Computed values

bare TiN(100) surface, surface Ti atom (bonded to 5 N, and to N of the adsorbate; 0.1 Å above the adsorbate-free surface's top heavy atom) beside the adsorbed product of the step HfCp(NMe2)3 → Hf(C5H5)(NMe2)2* + NMe2*, coverage 0.86 per nm²
functional: PBEsol ΔSCF on r2SCAN+rVV10 geometries
remark: its lab check passed, but had no case like this; the program warned about the relaxation's electronic state; the product may have lower forms
core-level Ti 2p3/2 binding-energy shift (relative to the substrate's own line): 0.39 eV

bare NiAl(110) surface, Ti atom (bonded to 4 Br, and to Ni of the surface) of intact adsorbed TiBr4, coverage 1.08 per nm²
functional: r2SCAN ΔSCF on r2SCAN+rVV10 geometries
remark: not checked against measurements; less sure for a transition metal in a compound
core-level Ti 2p3/2 binding-energy shift (relative to Ti bonded to 4 Br in gaseous TiBr4, after adding the adsorbate-free surface's work function): -4.30 eV
initial-state part of the Ti 2p3/2 shift (relative to Ti bonded to 4 Br in gaseous TiBr4, after adding the adsorbate-free surface's work function): -0.89 eV
final-state (screening) part of the Ti 2p3/2 shift (relative to Ti bonded to 4 Br in gaseous TiBr4, after adding the adsorbate-free surface's work function): -3.41 eV

chlorinated rutile TiO2(110), with 2.6 terminal Cl and 2.6 bridging Cl per nm², surface Ti atom (bonded to 5 O and Cl; 2.5 Å below the surface's top heavy atom; one of 7 alike)
functional: r2SCAN ΔSCF on r2SCAN+rVV10 geometries
remark: its lab check passed, but had no case like this; the substrate's Ti line converged slowly; less sure for a transition metal in a compound
core-level Ti 2p3/2 binding-energy shift (relative to the substrate's own line): -0.16 eV
initial-state part of the Ti 2p3/2 shift (relative to the substrate's own line): -0.27 eV
final-state (screening) part of the Ti 2p3/2 shift (relative to the substrate's own line): 0.11 eV

hydroxylated monoclinic HfO2(-111), with 2.3 terminal OH and 2.3 bridging OH per nm², Ti atom (in C9H21O3Ti; bonded to 3 O, and to 2 O of the surface) of the adsorbed product of the step O-H* + Ti(OiPr)4 → O-Ti(OiPr)3* + iPrOH, coverage 0.76 per nm²
functional: r2SCAN ΔSCF on r2SCAN+rVV10 geometries
remark: not checked against measurements; the product may have lower forms; less sure for a transition metal in a compound
core-level Ti 2p3/2 binding-energy shift (relative to Ti bonded to 4 O in gaseous Ti(OiPr)4): 0.16 eV
initial-state part of the Ti 2p3/2 shift (relative to Ti bonded to 4 O in gaseous Ti(OiPr)4): 1.26 eV
final-state (screening) part of the Ti 2p3/2 shift (relative to Ti bonded to 4 O in gaseous Ti(OiPr)4): -1.10 eV

bare C54-TiSi2(001), surface Ti atom (bonded to 8 Si, and to F of the adsorbate; 0.1 Å above the adsorbate-free surface's top heavy atom; one of 3 alike) beside reacted SF6 (split into F3S (on Si) and 3 × F (on Ti)), coverage 0.64 per nm²
functional: RPBE ΔSCF on r2SCAN+rVV10 geometries
remark: its lab check passed, but had no case like this; the thin slab distorts; the surface is metastable, as it has a lower form; other products may be lower
core-level Ti 2p3/2 binding-energy shift (relative to the substrate's own line): 1.04 eV

bare Ir(111), Ti atom (bonded to 4 Cl, and to 2 Ir of the surface) of intact adsorbed TiCl4, coverage 0.98 per nm²
functional: PBEsol ΔSCF on r2SCAN+rVV10 geometries
remark: not checked against measurements; less sure for a transition metal in a compound
core-level Ti 2p3/2 binding-energy shift (relative to Ti bonded to 4 Cl in gaseous TiCl4, after adding the adsorbate-free surface's work function): -3.77 eV